Calculated properties

According to HSE06, Mg on Hf's site next to Nb on Hf's site in monoclinic HfO2 (P21/c) (charge -2, spin 1/2, about C1 symmetry, nucleus: Nb with 7 O at 1.92 to 2.31 Å, part of the defect and with the most spin) (remark: transition-metal guests' couplings missed their lab check; the orbital term is left out, and may be large) has an axial ⁹³Nb hyperfine coupling b (A∥ = a + 2b) of 111 MHz.